First-principles data

r2SCAN+rVV10 predicts that hexagonal diamond Si has a ΔE_f of 0.0 eV atom⁻¹.